Task: estimate the VASP (PBEsol with hybrid band edges) result for GaP, doped with 10^17.2 cm⁻³ Mg, grown at 900 °C with anion share 0.6.
Answer: log₁₀ of the hole density in cm⁻³ 17.17, acceptor ionization energy EA 0.0392 eV, decimal logarithm of the compensation charge density in cm⁻³ 14.41 and supersaturation (μ − μ_sat) -0.389 eV

Task: estimate the Quantum ESPRESSO (PBE, unrelaxed) result for the ScRh (B2) structure at a richness in rhodium of 1.
Answer: {100} facet exposure percentage 1.18 %, contribution of the dominant facets to the total surface area 93.1 % and avg. workfunction 4.20 eV

Task: estimate the DFT (r2SCAN) result for PbLu3V4O16 in I-42d.
Answer: magnetization M 0.04 Bohr magnetons per atom

Task: estimate the r2SCAN+rVV10 result for LiLa2Os in Fm-3m.
Answer: computed bandgap 0.00 eV

Task: estimate the r2SCAN, against HSE06's band edges result for the point defect N(O) in CuTa3O8 in C2/c.
Answer: dopant acceptor ionisation energy from the valence-band edge 0.33 eV and deepest defect level measured from the nearest band edge 0.33 eV

Q: What does r2SCAN+rVV10 give for CaZrO3 in R-3?
A: The density is 4.40 g/cm^3, the E_compound − E_competing phases is 25 meV per atom and the E_coh is 6.97 eV atom⁻¹.
Measurements on CaZrO3 (perovskite type, Pnma) find a density of 4.621 g/cm³ (X-ray cell volume).

Task: estimate the DFT (r2SCAN) result for ThHfAs in I4/mmm.
Answer: formation energy -0.91 eV atom⁻¹

Q: What does DFT-PBE give for the (112) surface of BaAuSn3 in I4mm?
A: The surface energy per unit area is 0.41 J/m2.

Task: estimate the r2SCAN+U, scaled to measurement result for Li2MgZrO4 in P2/c.
Answer: E(²E) of Mn⁴⁺ from r2SCAN+U 1.85 eV

Task: estimate the DFT-PBE result for CaScSn in I4/mmm.
Answer: computed bandgap 0.00 eV

Q: What does DFT (r2SCAN) give for antiperovskite La3InO?
A: The density is 6.92 g/cm^3, the E_compound − E_competing phases is -61 meV per atom, the E_coh is 5.00 eV atom⁻¹ and the DOS at EF is 0.53 per eV per atom.

Q: What does DFT (r2SCAN) give for Mg3Al2O6 in C2/m?
A: The magnetization M is 0.00 Bohr magnetons per atom.

Q: What does r2SCAN (on a learned potential's structures, which DFT didn't relax again where its forces were small, with any size correction from that potential's own relaxations) give for NaAg3S2 in Fd-3m?
A: The activation barrier for sodium vacancy migration in three dimensions is 0.69 eV.

Task: estimate the r2SCAN+rVV10 result for the Au2InGa2Pb (01-18) surface in R3m.
Answer: surface energy per unit area 0.68 J/m2

Task: estimate the HSE (33% exact exchange) with charged-cell correction result for GaAs containing 10^16.62 Mg atoms/cm³, grown at 600 °C and anion richness 0.25 (0 = anion-poor, 1 = anion-rich).
Answer: acceptor ionization energy EA 0.0209 eV

Q: What does HSE06+D3 give for Pb2LaO3I in P21/m?
A: The computed bandgap is 2.90 eV.